Task: estimate the DFT-HSE06 result for tetragonal (P42/nmc) ZrO2 with Ga on 6.25% of the cation sites and compensating vacancies on 1.56% of the O sites (stress-free, one quasi-random Zr30Ga2O63 cell) (remark: the same calculation in r2SCAN+rVV10 missed its lab check).
Answer: direction-averaged clamped-strain static permittivity 44.8, smallest principal component of the clamped static dielectric tensor 19.2, second-largest principal static permittivity at constant strain 51.0 and highest principal static k value at fixed strain 64.3

Task: estimate the DFT-r2SCAN result for polar orthorhombic (Pca21) ZrO2 with Be on 3.12% of the cation sites and compensating vacancies on 1.56% of the O sites ((111) film at 0% biaxial strain, one quasi-random Zr31BeO63 cell) (remark: not checked against measurements).
Answer: direction-averaged clamped-strain static permittivity 26.8, out-of-plane static dielectric constant at fixed strain 29.5, average high-frequency dielectric constant ε∞ 4.94, static dielectric constant along the long a axis at fixed strain 21.9, static relative permittivity εr along the b axis at constant strain 28.0 and static dielectric constant parallel to the polarization axis c at constant strain 30.6

Task: estimate the DFT-PBEsol result for polar o-Hf₀.₅Zr₀.₅O₂ with 6.25% of the cations replaced by Ti (film orientation (001), -1% biaxial strain, Hf₁₅Zr₁₅Ti₂O₆₄ simulation cell, one quasi-random structure) (remark: not checked against measurements).
Answer: direction-averaged clamped-strain static permittivity 25.2, out-of-plane static dielectric constant at fixed strain 25.9, average high-frequency dielectric constant ε∞ 5.48, static dielectric constant along the long a axis at fixed strain 22.2, static relative permittivity εr along the b axis at constant strain 27.6 and static dielectric constant parallel to the polarization axis c at constant strain 25.9

Task: estimate the DFT-r2SCAN result for (Lu, Ta) co-doped monoclinic ZrO₂ (P21/c) with 6.25% Lu and 6.25% Ta on the cation sites (fully relaxed, single Zr₂₈Lu₂Ta₂O₆₄ SQS).
Answer: direction-averaged clamped-strain static permittivity 20.3, smallest principal component of the clamped static dielectric tensor 16.6, second-largest principal static permittivity at constant strain 21.4 and highest principal static k value at fixed strain 23.1

Task: estimate the DFT-PBEsol result for tetragonal (P42/nmc) HfO₂ doped with 6.25 at.% Ti (cation basis) (in-plane cell vectors of the polar phase's (111) plane scaled by 0% biaxial strain, own orientation of lowest energy, one special quasi-random Hf₃₀Ti₂O₆₄ cell) (remark: the same calculation in r2SCAN+rVV10 missed its lab check; the tetragonal cell is distorted, and is tetragonal only on average; functionals disagree widely).
Answer: direction-averaged clamped-strain static permittivity 61.9, strain-clamped static relative permittivity normal to the film, c axis at about 55° to the normal 42.8, smallest principal component of the clamped static dielectric tensor 19.0, second-largest principal static permittivity at constant strain 48.7 and highest principal static k value at fixed strain 118.0

Q: What does DFT (LDA) give for anatase TiO2 with 2 In for Ti and 1 W for Ti in 8 formula units (lowest arrangement found, stress-free, space group P1, the ideal anatase cell's axes a ≤ b, single domain at 0 K and fixed strain) (remark: the same calculation in r2SCAN+rVV10 missed its lab check; the cell is polar, so this may be a frozen ferroelectric's response)?
A: The average static permittivity ⟨εs⟩ is 43.2, the static dielectric constant ε0 in the a direction is 50.5, the static εr along b is 60.2 and the static relative permittivity along the c axis is 18.9.

Task: estimate the DFT (LDA) result for polar orthorhombic (Pca21) ZrO2 with Ce on 9.38% of the cation sites (stress-free, one quasi-random Zr29Ce3O64 cell).
Answer: direction-averaged clamped-strain static permittivity 27.0, static dielectric constant along the long a axis at fixed strain 22.7, static relative permittivity εr along the b axis at constant strain 28.4 and static dielectric constant parallel to the polarization axis c at constant strain 29.9

Q: What does DFT-PBEsol give for Pca2₁ ZrO₂ with 6.25% Ga on cation sites, compensated by vacancies on 1.56% of O sites (film orientation (001), 0% biaxial strain, Zr₃₀Ga₂O₆₃ simulation cell, one quasi-random structure) (remark: not checked against measurements)?
A: The direction-averaged clamped-strain static permittivity is 29.2, the out-of-plane static dielectric constant at fixed strain is 35.9, the average high-frequency dielectric constant ε∞ is 5.44, the static dielectric constant along the long a axis at fixed strain is 22.5, the static relative permittivity εr along the b axis at constant strain is 29.3 and the static dielectric constant parallel to the polarization axis c at constant strain is 35.9.

Q: What does DFT-r2SCAN give for tetragonal (P42/nmc) HfO2 with Lu on 6.25% of the cation sites and Ta on 6.25% of the cation sites (stress-free, one quasi-random Hf28Lu2Ta2O64 cell) (remark: the same calculation in r2SCAN+rVV10 missed its lab check; the tetragonal cell is distorted, and is tetragonal only on average; functionals disagree widely)?
A: The direction-averaged clamped-strain static permittivity is 67.0, the smallest principal component of the clamped static dielectric tensor is 19.7, the second-largest principal static permittivity at constant strain is 61.3 and the highest principal static k value at fixed strain is 119.8.

Task: estimate the DFT-r2SCAN result for monoclinic ZrO₂, space group P21/c, with Ti substituted on 6.25% of the cation sublattice (in-plane cell vectors of the polar phase's (001) plane scaled by -2% biaxial strain, own orientation of lowest energy, one special quasi-random Zr₃₀Ti₂O₆₄ cell) (remark: not checked against measurements).
Answer: direction-averaged clamped-strain static permittivity 20.5, out-of-plane static permittivity at fixed strain, long axis along the film normal and twofold axis in plane 16.9, average high-frequency dielectric constant ε∞ 5.00, smallest principal component of the clamped static dielectric tensor 16.5, second-largest principal static permittivity at constant strain 22.1 and highest principal static k value at fixed strain 22.9

Q: What does DFT-HSE06 give for tetragonal P42/nmc ZrO₂ co-doped with Al on 12.5% of cation sites and F on 6.25% of anion sites (fully relaxed, single Zr₂₈Al₄O₆₀F₄ SQS) (remark: the same calculation in r2SCAN+rVV10 missed its lab check; the tetragonal cell is distorted, and is tetragonal only on average)?
A: The direction-averaged clamped-strain static permittivity is 38.6, the smallest principal component of the clamped static dielectric tensor is 18.5, the second-largest principal static permittivity at constant strain is 40.3 and the highest principal static k value at fixed strain is 57.1.

Q: What does DFT-r2SCAN give for Pca2₁ HfO₂ with 18.8% Sb on cation sites, compensated by vacancies on 4.69% of O sites (fully relaxed, single Hf₂₆Sb₆O₆₁ SQS)?
A: The direction-averaged clamped-strain static permittivity is 24.6, the static dielectric constant along the long a axis at fixed strain is 22.0, the static relative permittivity εr along the b axis at constant strain is 25.8 and the static dielectric constant parallel to the polarization axis c at constant strain is 26.2.

Q: What does r²SCAN+rVV10 give for Pca2₁ Hf₀.₅Zr₀.₅O₂ with 3.12% Sr on cation sites, compensated by vacancies on 1.56% of O sites (film orientation (001), -3% biaxial strain, Zr₁₆Hf₁₅SrO₆₃ simulation cell, one quasi-random structure) (remark: not checked against measurements)?
A: The direction-averaged clamped-strain static permittivity is 21.3, the out-of-plane static dielectric constant at fixed strain is 24.3, the average high-frequency dielectric constant ε∞ is 4.87, the static dielectric constant along the long a axis at fixed strain is 18.3, the static relative permittivity εr along the b axis at constant strain is 21.2 and the static dielectric constant parallel to the polarization axis c at constant strain is 24.3.

Task: estimate the DFT-PBEsol result for monoclinic (P21/c) HfO2 with Sc on 12.5% of the cation sites and compensating vacancies on 3.12% of the O sites (clamped to the polar phase's (111) plane at +2% biaxial strain, in its own lowest orientation, one quasi-random Hf28Sc4O62 cell) (remark: not checked against measurements).
Answer: direction-averaged clamped-strain static permittivity 18.9, static permittivity normal to the film at fixed strain, with its long axis at about 55° to the film's normal, its twofold axis at about 55° to the film's normal and the normal within its obtuse angle 20.1, average high-frequency dielectric constant ε∞ 5.02, smallest principal component of the clamped static dielectric tensor 16.1, second-largest principal static permittivity at constant strain 20.3 and highest principal static k value at fixed strain 20.3

Task: estimate the DFT-PBEsol result for rutile-type TiO₂ with 1 Hf substituted for Ti per 8 formula units ((101) epi layer, fully strained to MoO₂, sp. gr. P1, ideal rutile a, b, c axes, single domain at 0 K, fixed-strain boundary conditions) (remark: the same calculation in r2SCAN+rVV10 missed its lab check; for one orientation of the dopants; the cell is polar, so this may be a frozen ferroelectric's response; undoped rutile TiO2 comes out much too soft).
Answer: average static permittivity ⟨εs⟩ 129, out-of-plane static dielectric constant 158, static dielectric constant ε0 in the a direction 88.0, static εr along b 115 and static relative permittivity along the c axis 185

Task: estimate the DFT (LDA) result for the tetragonal P42/nmc phase of Hf₀.₅Zr₀.₅O₂ with Al (6.25% of cation sites) and Ge (3.12% of cation sites), charge-balanced by vacancies on 1.56% of the O sublattice (fully relaxed, single Zr₁₅Hf₁₄Al₂GeO₆₃ SQS) (remark: the same calculation in r2SCAN+rVV10 missed its lab check; the tetragonal cell is distorted, and is tetragonal only on average).
Answer: direction-averaged clamped-strain static permittivity 27.7, smallest principal component of the clamped static dielectric tensor 19.9, second-largest principal static permittivity at constant strain 30.4 and highest principal static k value at fixed strain 32.9

Q: What does DFT (LDA) give for Hf₀.₅Zr₀.₅O₂ in the tetragonal P42/nmc structure with Zn replacing 3.12% of the cations, charge-balanced by vacancies on 1.56% of the O sites (in-plane cell vectors of the polar phase's (001) plane scaled by 0% biaxial strain, own orientation of lowest energy, one special quasi-random Zr₁₆Hf₁₅ZnO₆₃ cell) (remark: the same calculation in r2SCAN+rVV10 missed its lab check)?
A: The direction-averaged clamped-strain static permittivity is 52.8, the static permittivity normal to the film at fixed strain, with its fourfold axis in the film's plane is 69.2, the smallest principal component of the clamped static dielectric tensor is 19.6, the second-largest principal static permittivity at constant strain is 64.0 and the highest principal static k value at fixed strain is 74.8.

Q: What does DFT-r2SCAN give for polar orthorhombic (Pca21) HfO2 with Mg on 3.12% of the cation sites and compensating vacancies on 1.56% of the O sites ((001) film at -2% biaxial strain, one quasi-random Hf31MgO63 cell) (remark: not checked against measurements)?
A: The direction-averaged clamped-strain static permittivity is 19.9, the out-of-plane static dielectric constant at fixed strain is 21.4, the average high-frequency dielectric constant ε∞ is 4.65, the static dielectric constant along the long a axis at fixed strain is 17.6, the static relative permittivity εr along the b axis at constant strain is 20.6 and the static dielectric constant parallel to the polarization axis c at constant strain is 21.4.

Q: What does DFT (LDA) give for Pca2₁ ZrO₂ with 6.25% Bi on cation sites, compensated by vacancies on 1.56% of O sites (fully relaxed, single Zr₃₀Bi₂O₆₃ SQS)?
A: The direction-averaged clamped-strain static permittivity is 25.6, the static dielectric constant along the long a axis at fixed strain is 22.2, the static relative permittivity εr along the b axis at constant strain is 27.0 and the static dielectric constant parallel to the polarization axis c at constant strain is 27.5.

Task: estimate the DFT (LDA) result for m-HfO₂ (P21/c) with 12.5 cat.% Ce clustered on adjacent cation sites (Hf₂₈Ce₄O₆₄ supercell, zero stress).
Answer: direction-averaged clamped-strain static permittivity 19.3, smallest principal component of the clamped static dielectric tensor 16.2, second-largest principal static permittivity at constant strain 19.8 and highest principal static k value at fixed strain 22.0

Q: What does DFT-HSE06 give for the tetragonal P42/nmc phase of HfO₂ with Al (6.25% of cation sites) and Ce (3.12% of cation sites), charge-balanced by vacancies on 1.56% of the O sublattice (fully relaxed, single Hf₂₉Al₂CeO₆₃ SQS) (remark: the same calculation in r2SCAN+rVV10 missed its lab check; the tetragonal cell is distorted, and is tetragonal only on average)?
A: The direction-averaged clamped-strain static permittivity is 30.1, the smallest principal component of the clamped static dielectric tensor is 19.9, the second-largest principal static permittivity at constant strain is 32.6 and the highest principal static k value at fixed strain is 37.8.

Q: What does r²SCAN+rVV10 give for polar orthorhombic (Pca21) Hf0.5Zr0.5O2 with Ca on 3.12% of the cation sites and compensating vacancies on 1.56% of the O sites ((001) film at +1% biaxial strain, one quasi-random Zr16Hf15CaO63 cell) (remark: not checked against measurements)?
A: The direction-averaged clamped-strain static permittivity is 24.0, the out-of-plane static dielectric constant at fixed strain is 25.5, the average high-frequency dielectric constant ε∞ is 4.83, the static dielectric constant along the long a axis at fixed strain is 20.7, the static relative permittivity εr along the b axis at constant strain is 25.9 and the static dielectric constant parallel to the polarization axis c at constant strain is 25.5.

Task: estimate the DFT-PBEsol result for tetragonal (P42/nmc) HfO2 with Nd on 12.5% of the cation sites and compensating vacancies on 3.12% of the O sites (stress-free, one quasi-random Hf28Nd4O62 cell) (remark: the same calculation in r2SCAN+rVV10 missed its lab check; the tetragonal cell is distorted, and is tetragonal only on average; the cell is held, and may deform if free; linear only in small fields).
Answer: direction-averaged clamped-strain static permittivity 38.5, smallest principal component of the clamped static dielectric tensor 26.0, second-largest principal static permittivity at constant strain 41.6 and highest principal static k value at fixed strain 48.0

Q: What does r²SCAN+rVV10 give for ZrO₂, tetragonal, S.G. P42/nmc, cation sites 6.25% Al and 6.25% Ta (in-plane cell vectors of the polar phase's (001) plane scaled by +2% biaxial strain, own orientation of lowest energy, one special quasi-random Zr₂₈Al₂Ta₂O₆₄ cell) (remark: this method missed its lab check; the tetragonal cell is distorted, and is tetragonal only on average)?
A: The direction-averaged clamped-strain static permittivity is 29.2, the static permittivity normal to the film at fixed strain, with its fourfold axis in the film's plane is 33.8, the smallest principal component of the clamped static dielectric tensor is 17.9, the second-largest principal static permittivity at constant strain is 33.5 and the highest principal static k value at fixed strain is 36.2.